Computed values

compound	space group	case	theory	remark	result
B19 WIr	Pmma	(001) in-plane biaxial strain of +1.6%	HSE06	-	electronic density of states near the Fermi level (within about 0.2 eV) 0.484 states/eV per atom; average Fermi velocity 6.353 10⁵ m/s; energy relative to the unstrained structure 18.76 meV/atom; average in-plane stress (tensile positive) 12.31 GPa
NbPd6Sb (niobium palladium antimonide)	P4/mmm	-	r2SCAN	-	electronic density of states near the Fermi level (within about 0.2 eV) 0.548 states/eV per atom
Sr-Ir-Ni compound SrIrNi	Imma	-	HISS	-	electronic density of states near the Fermi level (within about 0.2 eV) 0.390 states/eV per atom
HfNbC2 (hafnium niobium carbide)	R3m	in the TiNbC2 lattice	HSE12s+SOC	-	electronic density of states near the Fermi level (within about 0.2 eV) 0.384 states/eV per atom; average Fermi velocity 3.937 10⁵ m/s
V-Ta-W compound VTa2W3	P4/mmm	-	r2SCAN+SOC	-	electronic density of states near the Fermi level (within about 0.2 eV) 0.805 states/eV per atom
WC2	R-3m	-	r2SCAN+SOC	-	electronic density of states near the Fermi level (within about 0.2 eV) 0.212 states/eV per atom
Sn4PbGeSi2	Cm	(001) in-plane biaxial strain of -1.5%	PBEsol	-	electronic density of states near the Fermi level (within about 0.2 eV) 0.121 states/eV per atom; energy relative to the unstrained structure 3.408 meV/atom; average in-plane stress (tensile positive) -1.271 GPa
AlBNP	Pmm2	(010) in-plane biaxial strain of -1%	PBEsol	-	electronic density of states near the Fermi level (within about 0.2 eV) 0.169 states/eV per atom; average Fermi velocity 8.441 10⁵ m/s; energy relative to the unstrained structure 1.139 meV/atom; average in-plane stress (tensile positive) -1.572 GPa
Ti2Cu2InGa	P-6m2	on the lattice of Ti2Pd2InGa	optB88-vdW	-	electronic density of states near the Fermi level (within about 0.2 eV) 0.884 states/eV per atom
Ca-Zn-Ni compound Ca2ZnNi2	Immm	(100) in-plane biaxial strain of +1.6%	HSEsol	-	electronic density of states near the Fermi level (within about 0.2 eV) 0.367 states/eV per atom; energy relative to the unstrained structure 2.263 meV/atom; average in-plane stress (tensile positive) 1.271 GPa
BaSrMg2	P4/mmm	-	r2SCAN	-	electronic density of states near the Fermi level (within about 0.2 eV) 0.885 states/eV per atom; average Fermi velocity 4.113 10⁵ m/s
La-Pd-Cu compound LaPd4Cu	Cmmm	-	optB88-vdW	-	electronic density of states near the Fermi level (within about 0.2 eV) 0.436 states/eV per atom
beta-molybdenum monoboride	-	+1% biaxial strain in (010), no Poisson relaxation	r2SCAN	-	electronic density of states near the Fermi level (within about 0.2 eV) 0.430 states/eV per atom; average Fermi velocity 5.972 10⁵ m/s; energy relative to the unstrained structure 4.765 meV/atom; average in-plane stress (tensile positive) 7.142 GPa
V3C	Cmcm	-	vdW-DF2	-	electronic density of states near the Fermi level (within about 0.2 eV) 0.590 states/eV per atom
GaAlNAs	P2221	(010) in-plane biaxial strain of -2%	LDA	doubtful: the average over energy may be far from the value at the Fermi level itself, and can even change the other way	electronic density of states near the Fermi level (within about 0.2 eV) 0.175 states/eV per atom
MAX-phase V2CGe	-	at 9 gigapascals	WC	-	electronic density of states near the Fermi level (within about 0.2 eV) 0.646 states/eV per atom